First-principles data

## zinc on the silicon site near the interface of a-SiO2 on a-InGaZnO4, 2.3 Å into the amorphous SiO2 from interface 1, at a site bonded to 4 O
HSE results
remark: one site in one model; includes a wider rearrangement of the stack; involves a charge at which the stack's own anions bond to each other; not converged with the cell's size; this method missed its lab check; includes rebonding
vertical level above valence band of amorphous InGaZnO4 (charge -1 to 0): 0.45 eV
relaxation energy after the vertical transition (charge -1 to 0): 1.94 eV
mass-weighted displacement ΔQ between the charge states (0/-1): 19.4 amu^½ Å